Computed values

compound	symmetry	case	theory	result
(100) ThSi2-type uranium disilicide surface	-	film 3.8 angstroms in thickness	optB86b-vdW	calculated band gap 0.00 eV
CdHg2Se4Sn	I-42m, #121	-	WC	hole mass (harmonic mean over directions) 0.708 m_e
(001) LAH surface	I4_1/a, #88	film 10.4 angstroms in thickness	HSEsol	calculated smallest direct gap 5.310 eV
ordered Cd0.25Hg0.25Zn0.5Te	P-4m2, #115	-	DFT (PBEsol)	calculated widest gap near the Fermi level 0.433 eV; calculated gap between filled and empty levels 0.433 eV